Task: estimate the DD-PBE0 on HSE06 geometries result for N replacing O next to N replacing O (N_O–N_O) in polar orthorhombic hafnia (Pca2_1, No. 29) (charge +3, spin 1/2, on the O site with 3 Hf at a mean 2.10 Å and the O site with 4 Hf at a mean 2.18 Å, about C1 symmetry, nucleus: Hf with 5 O at 1.96 to 2.16 Å and 2 N at 2.24 to 2.40 Å, 2.4 Å from the atom with the most spin) (remark: the electron may be partly the host's own).
Answer: local spin population from Voronoi analysis 0.051 electrons